DFT results

Calculations on the reaction Mo(CH2CHCH2)Cp(CO)2* → Mo(cyclo[CCHCHCHCH])(CH2CHCH2)(CO)2* + H* on Mo(110) precovered with 2.9 CH2CHCH2 per nm² (slab cell with a surface area of 1.75 nm²) with harmonic transition-state theory on rev-vdW-DF2 (remark: this method missed its lab check on clean surfaces' barriers; the layer rearranges into a higher form than its reference, and a lower one may exist; the search may have missed a lower arrangement of the layer; may be too fast, as any rise to the separated fragments isn't counted) yield a log10(reaction probability per collision from the gas) at 300 °C, site blocking by the layer ignored of 0.0. With harmonic transition-state theory on RPBE//rev-vdW-DF2, we obtain for the reaction HCOOH* → COOH* + H* on Rh(111) precovered with 6.0 CO per nm² (1.01 nm² cell) (remark: any barrier to entering the layer is left out) a log10(reaction probability per collision from the gas) at 300 °C, site blocking by the layer ignored of -9.1. Calculations on the reaction Ru(tmm)(CO)3* → Ru(CH2C(CH)CH2)(CO)3* + H* on Ru(0001) precovered with 3.1 tmm per nm² (1.59 nm² cell, tmm: trimethylenemethane) with harmonic transition-state theory on RPBE//rev-vdW-DF2 (remark: may be too fast, as any rise to the separated fragments isn't counted) yield a log10(reaction probability per collision from the gas) at 300 °C, site blocking by the layer ignored of -39.5.